First-principles data

HSE06 gives Au substituting for Rh in TiIr6Rh (space group Fm-3m) (1 in 4) a substitution energy E_sub of 1.9 eV.
GGA-PBEsol predicts that a substitutional Pt impurity at the Ge site in chalcopyrite MgGeP2 (1-in-8 replacement) has a substitution energy E_sub of 1.1 eV.
GGA-PBEsol gives a substitutional Pb impurity at the vanadium site in CaV2O5 (space group P21/m, no. 11) (1-in-8 replacement) (remark: doubtful: the cell isn't fully relaxed) a substitution energy E_sub of 3.7 eV.
vdW-DF2 gives a substitutional Ba impurity at the La site in La2Ir2Cu (space group C2/m, no. 12) (1-in-12 replacement) (remark: doubtful: it includes the strain energy of another functional's geometry) a substitution energy E_sub of 1.0 eV.
r2SCAN+rVV10+SOC gives a substitutional S impurity at the As site (site 2 of 2) in Ga5N2PAs2 (space group R3m, no. 160) (1-in-8 replacement) (remark: doubtful) a substitution energy E_sub of -0.9 eV.
r²SCAN predicts that a substitutional Hg impurity at the In site in Ca2Au3InAl4 (space group P-4m2, no. 115) (1-in-4 replacement) has a substitution energy E_sub of 0.1 eV.
GGA-PBEsol gives a substitutional W impurity at the Lu site in zircon-type LuVO4 (1-in-6 replacement) (remark: doubtful) a substitution energy E_sub of 7.4 eV.
GGA-PBEsol predicts that a substitutional Ga impurity at the Si site in Cu2HgSiS3Te (space group Cm, no. 8) (1-in-4 replacement) has a substitution energy E_sub of 0.0 eV.
r²SCAN gives a substitutional Li impurity at the Cu site (next to 8 Al, 5 Cu and 1 Ir) in IrCo4Cu3Al8 (space group Pmm2, no. 25) (1-in-6 replacement) (remark: doubtful) a substitution energy E_sub of 0.1 eV.
HSE06 gives K substituting for Sr in Sr2RuZnO6 (space group C2/m) (1 in 8) (remark: doubtful: the cells may be in different spin or electronic states, so their differences needn't come from the stated change) a substitution energy E_sub of 4.7 eV.
rVV10 gives a substitutional Sc impurity at the Ti site in TiSe2O6 (space group R3, no. 146) (1-in-4 replacement) a substitution energy E_sub of 0.5 eV.
PBEsol+D3 predicts that a substitutional Cd impurity at the Zn site in cubic Zn3N2 (1-in-24 replacement) (remark: doubtful: it includes the strain energy of another functional's geometry) has a substitution energy E_sub of 1.1 eV.